Calculated properties

Task: estimate the optB88-vdW//r²SCAN+rVV10 result for the reaction O-[C4H12NSi]* + AlMe2(OiPr) → O-AlMe(OiPr)* + [C4H12NSi]Me (AlMe2(OiPr) = isopropoxodimethylaluminium) at a full inhibitor layer of bis(dimethylamino)dimethylsilane (bound by SiMe2(NMe2)2 + H* → SiC4H12N* + C2H7N; 1.8 per nm²), less one molecule per cell, on amorphous Al2O3 with 7.2 OH/nm² (slab cell with a surface area of 1.11 nm²) (remark: not checked against measurements; from a constrained structure, not a true saddle; one patch of a glass that a learned potential made; other bonds change too; the slab has a lower form).
Answer: saddle-point energy relative to the isolated reactants -0.74 eV and ETS − EIS, with the adsorbed state as initial state (IS) 1.79 eV

Q: What does LAK with a full core hole on r²SCAN geometries give for an O atom (neighbours In at 2.07 Å (which has 5 O), In at 2.07 Å (5 O), In at 2.08 Å (6 O)) in amorphous In-Ga-Zn oxide (In:Ga:Zn = 3:1:1) (defect-free, quenched sample 2, 1 eV broadening, energy scale calibrated to ZnO's measured peak) (remark: not checked against measurements; a learned potential made the glass)?
A: The maximum cross-section σ_max of the 1st of 2 O K-edge absorption peaks is 1.08 Mb and the absolute height of the 2nd of 2 peaks in the oxygen K-edge absorption spectrum is 0.65 Mb.

Q: What does r²SCAN on r²SCAN+rVV10 geometries give for 2H-MoSe2 (P63/mmc) with Nb on 12.5% of the Mo sites (2.0×10²¹ cm⁻³) (bulk layered crystal, periodic array of neutral dopants, at the undoped r2SCAN+rVV10 lattice, no spin-orbit coupling) (remark: the same calculation in HSE06 missed its lab check)?
A: The calculated change in Eg on adding as many holes to the undoped host in jellium is 0.016 eV.

Q: What does r²SCAN+rVV10 give for a free-standing (100) film of 8 cation layers cut from tetragonal (P42/nmc) HfO2 (indexed on a 3.6 × 3.6 × 5.2 Å cell, with 2 × (O replaced by 2 F) on each face per 37 Å² cell) (remark: not checked against measurements; it may have no barrier to the lower form; only metastable)?
A: The surface formation energy (mean of both faces, relative to the crystal and free HF and H2O at 0 K) is -0.26 J/m², the E − E_ref (ref.: bulk monoclinic P21/c with isolated HF and H2O at 0 K) is 52.9 meV per cation, the E − E_min (E_min: lowest energy found for this film) is 54 meV per cation and the unsigned vacuum potential jump ΔV_vac between opposite faces is 0.00 eV.

Q: What does collision-limit rate theory on r²SCAN-D4//ωB97X-D3(BJ) give for MoBr4 + BH3 → MoHBr3 + BH2Br (gas-phase ligand exchange) (remark: not checked against measurements; no saddle was found, and the real rate may be far lower)?
A: The base-10 logarithm of an upper limit to the limiting high-pressure rate constant k∞ in cm³ molecule⁻¹ s⁻¹ at 100 °C is -12.3, the base-10 logarithm of an upper limit to the limiting high-pressure rate constant k∞ in cm³ molecule⁻¹ s⁻¹ at 200 °C is -11.2, the base-10 logarithm of an upper limit to the limiting high-pressure rate constant k∞ in cm³ molecule⁻¹ s⁻¹ at 300 °C is -10.5 and the base-10 logarithm of an upper limit to the limiting high-pressure rate constant k∞ in cm³ molecule⁻¹ s⁻¹ at 400 °C is -10.0.

Task: estimate the optB88-vdW//rev-vdW-DF2 result for the reaction Sc(N(CH3)2)3(g) + 6 [AlH(CH3)2]2(g) → Al3Sc(s) + 9 Al(CH3)3(g) + 3 HCN(g) + 9 H2(g) (remark: this method missed its lab check, putting depositions too far uphill).
Answer: reaction energy (electronic) 9.30 eV, Gibbs reaction energy at 200 °C, all gases at 1 bar each -1.70 eV, Gibbs reaction energy at 300 °C, all gases at 1 bar each -3.69 eV and Gibbs reaction energy at 400 °C, all gases at 1 bar each -5.69 eV

Task: estimate the RPBE//r²SCAN+rVV10 result for the etch step CHF3(g) → CHF2 (on 3 Mo) + F (on 3 Mo) (CHF3 breaking its C-F bond) on uncovered Mo(110) surface (A = 1.12 nm² per surface cell) (remark: not checked against measurements).
Answer: forward activation barrier starting from the adsorbed reactant 1.03 eV, ΔETS (relative to the separated reactants) 1.26 eV, energy barrier for the back reaction 2.09 eV and Ea,overall (largest rise from any state to a later one) 1.26 eV

Task: estimate the rev-vdW-DF2 result for cleavage of hydrogen from surface-bound CH2NH2, with CH2NH and H both staying adsorbed, on NbSi2(10-12) terminated by silicon (remark: not checked against measurements).
Answer: reaction energy at infinite separation of the adsorbed species -0.08 eV

Q: What does ωB97M-V//ωB97X-D3(BJ) give for the gas-phase dissociative electron attachment e⁻ + TiCl(OMe)3 → Ti(OMe)3⁻ + Cl (remark: not checked against measurements)?
A: The 0 K thermochemical threshold energy is 4.10 eV.

Q: What does scalar-relativistic r²SCAN give for an isolated system of one neutral magnesium atom and one neutral argon atom (lowest electronic state found, positive when Ar carries the partial positive charge)?
A: The μ at 2.6 Å separation is 2.40 D, the μ at 2.8 Å separation is 1.81 D, the μ at 3 Å separation is 1.31 D, the μ at 3.25 Å separation is 0.84 D, the μ at 3.5 Å separation is 0.52 D and the μ at 3.75 Å separation is 0.31 D.

Task: estimate the ωB97M-V//PBE0-D3(BJ) result for the gas-phase reaction Zn(NMe2)(OH) → Zn(NMe2) + OH (remark: not checked against measurements).
Answer: bond-breaking enthalpy at 298 K 418.6 kJ/mol, reaction Gibbs free energy at 298 K and 1 bar 375 kJ/mol, reaction Gibbs free energy at 500 K and 1 bar 344 kJ/mol and reaction Gibbs free energy at 700 K and 1 bar 313 kJ/mol

Task: estimate the HSE06 on r²SCAN geometries result for a Zn atom (bonded to 4 O at 1.94 to 2.00 Å) in amorphous multicomponent oxide with In, Ga and Zn cations in a mole ratio of 5:1:6 (quenched structure 1, no defects) (remark: such values missed their lab check; a learned potential made the glass; the sign means little, as η is near 1).
Answer: electric quadrupole interaction constant C_Q(⁶⁷Zn) -18.1 MHz